First-principles data

HSE06 run on trigonal SrCd2Sb2 [P-3m1, #164] finished: calculated least direct gap = 0.67 eV
r²SCAN run on orthorhombic LiScZrO4 [Imma, #74] finished: energy of formation = -3.37 eV/atom
r²SCAN+U run on orthorhombic FeMoO4Br [Imm2, #44] finished: volume = 18.7 Å³/atom
r²SCAN+rVV10 run on KMn2Cd2P3 [R-3m] finished: calculated band gap = 0.81 eV
r²SCAN+U run on orthorhombic Cs4Ti3F12 [Immm, #71] finished: density = 4.46 g/cm³, energy above competing phases = 60 meV/atom
r²SCAN run on La2PtSn6 [Cmmm] finished: energy of formation = -0.65 eV/atom
r²SCAN+rVV10 run on tetragonal CsAu2P [P4/nmm, #129] finished: net moment = 0.00 μB/atom
PBEsol run on triclinic Ba2Al6S11 [P1, #1] finished: mean linear thermal expansion at 300 K in the full quasi-harmonic approximation by PBEsol = 12.3 10⁻⁶/K, share of the positive part of the expansion at 300 K that modes with a negative Grüneisen parameter cancel, by PBEsol = 0.0 %